Computed values

(111) Cu3Au-type MnNi₃ surface, 6.2 Å slab; RPBE; magnetic moment: 1.41 μB/atom